First-principles data

compound & case & theory & remark & result \\
\hline
freestanding (001)-oriented Hf0.5Zr0.5O2 thin film 6 cation layers thick, cut from the ferroelectric orthorhombic Pca2_1 phase & polar axis c, Hf and Zr in alternate planes, at -1.5% biaxial strain, with 1 × (OH⁻ added on the positive face and H⁺ added on the negative face) per 26 Å² cell & r2SCAN+rVV10 & not checked against measurements & mean bond length in cation layer 1 (counted from the polarization's positive face) 2.079 Å; mean bond length in cation layer 2 (counted from the polarization's positive face) 2.130 Å; mean bond length in cation layer 3 (counted from the polarization's positive face) 2.127 Å; mean bond length in cation layer 4 (counted from the polarization's positive face) 2.128 Å; mean bond length in cation layer 5 (counted from the polarization's positive face) 2.128 Å; mean bond length in cation layer 6 (counted from the polarization's positive face) 2.092 Å \\
a free-standing (011) film of 7 cation layers cut from antipolar orthorhombic (Pbca) HfO2 & indexed on a 10.0 × 5.2 × 5.0 Å cell, bare & r2SCAN+rVV10 & not checked against measurements & mean bond length in cation layer 1 (counted from the surface, mean of both faces) 2.036 Å; mean bond length in cation layer 2 (counted from the surface, mean of both faces) 2.124 Å; mean bond length in cation layer 3 (counted from the surface, mean of both faces) 2.137 Å; mean bond length in cation layer 4 (counted from the surface, mean of both faces) 2.137 Å \\
a free-standing (111) film of 2 cation layers cut from monoclinic (P21/c) ZrO2 & with 4 H2O taken up on each face per 49 Å² cell & r2SCAN+rVV10 & not checked against measurements & mean bond length in cation layer 1 (counted from the surface, mean of both faces) 2.142 Å \\
free-standing (101)-oriented anatase TiO2 film (I41/amd, 4 cation layers thick) & 2×1 cell, with 4 H2O taken up on each face per 39 Å² cell & r2SCAN+rVV10 & not checked against measurements & mean bond length in cation layer 1 (counted from the surface, mean of both faces) 1.941 Å; mean bond length in cation layer 2 (counted from the surface, mean of both faces) 1.944 Å \\
(001)-cut slab of θ-Al2O3 (C2/m) with 6 cationic layers and vacuum on both sides & indexed on a 11.8 × 2.9 × 5.6 Å cell, 2×1 cell, with 3 HF taken up on each face per 34 Å² cell & r2SCAN+rVV10 & not checked against measurements & mean bond length in cation layer 1 (counted from the surface, mean of both faces) 1.825 Å; mean bond length in cation layer 2 (counted from the surface, mean of both faces) 1.850 Å; mean bond length in cation layer 3 (counted from the surface, mean of both faces) 1.850 Å \\